Calculated properties

Within DFT (r2SCAN), an In atom (bonded to 5 O; 3.79 Å from the defect) at interstitial H (charge -1; as H on metal; nearest metals Ga at 1.6 Å, In at 2.6 Å, Zn at 2.7 Å, In at 3.4 Å and Ga at 3.6 Å) in amorphous InGaZnO4 of low density (4.75 g/cm³) (remark: not checked against measurements; a learned potential made the glass; usually not the lowest form at this charge; without the cell's charged background, about 0.2 eV higher per unit of positive charge; with the core hole its sign may differ) is found to have an In 1s XPS binding energy shift (initial-state approximation) referenced to the mean of all In sites in the defect-free film of 0.07 eV and an initial-state contribution to the In 1s binding energy shift, referenced to the same atom with no defect present of -0.18 eV.